Simulation summary

* the reaction HCHO* → HCO* + H* on Ru(0001) precovered with 5.9 CH3 per nm², 1.02 nm² cell: rev-vdW-DF2 (remark: this method missed its lab check on clean surfaces' barriers) forward barrier Ea,fwd, referenced to the adsorbed reactant 0.12 eV, ΔETS relative to the clean surface (gas-phase reference for both) 0.24 eV